sodium selenide (Na₂Se) [#194] by DFT-PBEsol → bulk modulus 27 GPa
BaLa₅Se₈ [#82] by DFT-r2SCAN → bulk modulus 61 GPa
Mg4Ta2Ni3Pd3 [P4/mmm], on the lattice of Mg4Ta2Pd3Pt3 by DFT-PBEsol → bulk modulus 90 GPa
Nb₆Sn₂As [#189] by DFT-PBEsol → bulk modulus 170 GPa
CrIrPd₆ [#123] by DFT-r2SCAN (remark: doubtful) → bulk modulus 190 GPa
Hf₂AlN [#166] by MACE-MPA-0 (machine-learned potential) → bulk modulus 164 GPa
NaTaO₂ [#194] by DFT (LDA) → bulk modulus 179 GPa
C₅H₅Cl₃GaN [#14] by PET-MAD-S 1.6+D3(BJ) (machine-learned potential) → bulk modulus 9 GPa
CrMo₂C₂ [#166] by DFT-PBEsol → bulk modulus 285 GPa
V5Al2C3 [R-3m] by DFT-PBEsol → bulk modulus 199 GPa
CoRh [#164] by PET-OMat-S (machine-learned potential) → bulk modulus 205 GPa
Li₂Ba₂PBi [#187] by PET-OMat-S (machine-learned potential) → bulk modulus 31 GPa